pristine Ru(0001), reaction HfCp(NMe2)3 → C11H22HfN3* + H* (by C-H scission; HfCp(NMe2)3 = (cyclopentadienyl)tris(dimethylamido)hafnium) at a full inhibitor layer of butylamine (bound by BuNH2 → C4H10N* + ½ H2; 2.5 per nm²), A = 1.57 nm² per cell by r²SCAN+rVV10 (remark: the inhibitors move aside, over an unknown barrier) -> Bader charge of the reacting Ru atom at the transition state 0.05 e, Bader charge of the reacting C atom at the transition state 0.26 e, Bader charge of the reacting H atom at the transition state -0.09 e